Calculated properties

compound	case	functional	remark	result
atomic S adsorbed on stepped Rh(211)	1.4 × 10¹⁴ S atoms/cm², lowest-energy position	BEEF-vdW on rescaled rev-vdW-DF2 geometries	the same calculation in rev-vdW-DF2 missed its lab check on pure metals	reaction energy for H2S(g) → S(ads) + H2(g) (negative if exothermic) -2.30 eV
atomic O on the Ti(0001) surface	1.9 O atoms/nm², most stable site	r2SCAN+rVV10 on rescaled rev-vdW-DF2 geometries	the same calculation in rev-vdW-DF2 missed its lab check on pure metals; magnetic, but relaxed without spin	reaction energy for H2O(g) → O(ads) + H2(g) (negative if exothermic) -4.01 eV
atomic B adsorbate on the RhAl (110) facet terminated by both Al and Rh	1.3 × 10¹⁴ B atoms/cm², lowest-energy position	RPBE on rescaled rev-vdW-DF2 geometries	the same calculation in rev-vdW-DF2 missed its lab check on pure metals	boron adsorption energy ΔE_ads referenced to BH3(g) − 3/2 H2(g) (negative values are exothermic) -0.15 eV